Calculated properties

Within PBEsol on r2SCAN geometries, Sb on Cu's site in amorphous Cu50Zr50 (mean over sites) (remark: the same calculation in r2SCAN missed its lab check; a learned potential made the glass; only 1 site gave a value; sites were chosen for an easy hop of the host's atom) is found to have an activation energy of the vacancy hop relative to Cu's own (barrier difference less binding) of -0.06 eV.